Computed values

formula	symmetry	method	B_0 [GPa]	observed
Y3GaO	Cmcm	r2SCAN	86	-
Sc2Ti2O7	C2/m	r2SCAN+D4	147	-
Ni8Sn7V(BO3)16	R-3	r2SCAN+U	176	-
Fe5Ni2	C2/m	r2SCAN	184	-
SmAg4Cd	F-43m	r2SCAN	89	-
Ga7Ru(BF4)8	P1	r2SCAN	12	-
Sc2InSe	P63/mmc	r2SCAN+rVV10	77	-
Mn2VAl	Fm-3m	r2SCAN	107	-
Ba2Mg2(PO4)2(SeO3)	P21/c	r2SCAN	45	-
famatinite-type In0.25Ga0.75P	I-42m	r2SCAN	82	-
AgZn2InTe4	I-42m	r2SCAN	46	-
Fe3Co7	C2/m	r2SCAN	201	-
Nd3Fe5O12	Ia-3d	r2SCAN+U	160	-
La2Te5	Cmcm	r2SCAN+D4	44	-
Ba7La16Cu4Pt4SnO40	P1	r2SCAN+U	116	-
SrIn2Bi2	P63/mmc	r2SCAN+rVV10	37	-
Na2GeOS2	Cmc21	r2SCAN	33	-
HfTe5	Cmcm	r2SCAN+rVV10	25	-
Zr5Ge3	P63/mcm	PBEsol	132	-
ZrPt5Ga	P4/mmm	r2SCAN	212	-
CaCu2In	P63/mmc	r2SCAN	47	-
Ce2W2Si2C	C2/m	r2SCAN	124	-
Cs2RuO4	Pnma	r2SCAN	23	-
PtSnS	P213	r2SCAN	124	-
MnP-type IrSi	Pnma	LDA	238	-
ordered AgIn0.5Ga0.5O2	P2/m	r2SCAN	141	-
Pd5Te6	C2/m	r2SCAN	62	-
high-temperature clinoenstatite (MgSiO3)	-	r2SCAN	120	bulk modulus = 106.4 GPa (high-pressure clinoenstatite, 300 K, isothermal, uncertainty 17 GPa)
Zr8O2N	P-3m1	r2SCAN	128	-
NaSrBO3	P21/c	r2SCAN	80	-
Rh2AgZn3	Cmmm	r2SCAN+rVV10	171	-
GdFe5Si3	P4/mmm	r2SCAN+rVV10	138	-